First-principles data

Within r²SCAN, a suspended (112)-oriented film, 1.13 nm in thickness, of NbAs (niobium arsenide) (space group I4₁md) (thickness: 10 atomic layers, termination: asymmetric (Nb on top), adsorbate: F (ordered, top side only), coverage: 3.2 atoms/nm²) (remark: not checked against measurements; magnetic here, unlike the bulk, perhaps spuriously) is found to have an E_ads per F atom (vs. ½ F₂, negative = exothermic, ZPE excluded) of -4.85 eV.
Within PBEsol on rescaled r2SCAN geometries, a suspended (112̄0)-oriented film, 1.13 nm in thickness, of MoP (molybdenum phosphide) (space group P6̄m2) (slab of 7 atomic layers, ordered F adlayer (5.6 atoms/nm²) on the top surface) (remark: not checked against measurements) is found to have an E_ads per F atom (vs. ½ F₂, negative = exothermic, ZPE excluded) of -4.07 eV.
A free-standing 1.19 nm thick (101) film of MoSi2 (space group I4/mmm) (12 atomic layers, both faces Si-terminated and cut 0.99 Å above the next Mo layer, with 7.4 F atoms/nm² adsorbed in an ordered layer on the top face) was studied in PBEsol on rescaled r2SCAN geometries (remark: not checked against measurements), where its E_ads per F atom (vs. ½ F₂, negative = exothermic, ZPE excluded) equals -4.00 eV.